First-principles data

With r²SCAN, we obtain for In6Sb5N (space group P31m) (-1.2% biaxial strain in the (0001) plane) an a of 7.583 Å, a c-axis lattice parameter of 7.316 Å, a calculated density of 5.979 g/cc, an average nearest-neighbor distance of 2.538 Å, a shortest bond length from N to its first coordination sphere of 2.189 Å and a maximum first-shell bond length around nitrogen of 2.214 Å.